Computed values

- Tl4SnSBr4 (Pm): r2SCAN+rVV10 density 7.16 g/cm³, energy above competing phases 77 meV/atom, cohesive energy 2.98 eV/atom
- ThFe2Si2C (P4/mmm): r2SCAN meta-GGA density 8.15 g/cm³, energy above competing phases 119 meV/atom, cohesive energy 5.70 eV/atom, states at Fermi level 0.55 per eV per atom
- YMn2Ge2 (I4/mmm): r2SCAN meta-GGA density 6.31 g/cm³, energy above competing phases -83 meV/atom, cohesive energy 4.26 eV/atom; vs lab value: density 6.63 g/cm³ (ThCr2Si2 type, powder, 293 K, from lattice constants, neutron diffraction)
- KAuS (Cmcm): r2SCAN+rVV10 density 5.65 g/cm³, cohesive energy 3.45 eV/atom
- H3B7O9 (R3): DFT (PBE) density 0.70 g/cm³, cohesive energy 5.99 eV/atom
- WPN3 (P-62m): r2SCAN meta-GGA density 8.39 g/cm³, energy above competing phases 108 meV/atom, cohesive energy 5.54 eV/atom, states at Fermi level 0.21 per eV per atom
- Rb3Yb2H7 (I4/mmm): DFT (PBE) density 4.18 g/cm³, energy above competing phases 64 meV/atom, cohesive energy 2.11 eV/atom
- KYO2 (R-3m): r2SCAN+rVV10 density 4.20 g/cm³, energy above competing phases -154 meV/atom, cohesive energy 5.81 eV/atom
- SrTh2PN5 (I4/mcm): r2SCAN meta-GGA density 8.50 g/cm³, energy above competing phases -13 meV/atom, cohesive energy 6.11 eV/atom
- iridarsenite (IrAs2) (P21/c): r2SCAN+rVV10 density 10.83 g/cm³, energy above competing phases -123 meV/atom, cohesive energy 5.13 eV/atom; vs lab value: density 10.9 g/cm³ (iridarsenite, calculated from X-ray cell)
- As2SeS (P21): r2SCAN+rVV10 density 4.14 g/cm³, energy above competing phases 20 meV/atom, cohesive energy 3.09 eV/atom
- TlNbOBr4 (C2): r2SCAN+rVV10 density 5.55 g/cm³, energy above competing phases -24 meV/atom, cohesive energy 3.97 eV/atom